DFT results

Crystal	Symmetry	Functional	Remark	Energy of mixing from Pb and Zn in the Fm-3m structure [meV/atom]
ZnPb	P4/mmm	GGA-PBEsol	doubtful: the cell and its end members may not have kept one structure	184.4